Simulation summary

r²SCAN gives hexagonal RuZn₂Ga intermetallic (P6₃/mmc, no. 194) a density of states within about 0.2 eV of the Fermi energy of 0.425 states/eV per atom.
DFT-LDA gives tetragonal MgTiN₂ (magnesium titanium nitride) (I4₁/amd, no. 141) (on the lattice of MgTaN2) a density of states within about 0.2 eV of the Fermi energy of 0.029 states/eV per atom.
GGA-PBEsol predicts that orthorhombic Sr₂CuO₃ (strontium copper oxide) (Immm, no. 71) has a density of states within about 0.2 eV of the Fermi energy of 0.116 states/eV per atom.
HSE predicts that orthorhombic ZrRhPdCu intermetallic (Pmmm, no. 47) has a density of states within about 0.2 eV of the Fermi energy of 0.157 states/eV per atom, a ⟨vF⟩ of 5.107 10⁵ m/s, a G_VRH of 82.06 GPa, a modulus of elasticity (Hill average) of 213.9 GPa, a Hill-averaged Poisson ratio of 0.303 and a vL (polycrystal) of 5.377 km/s.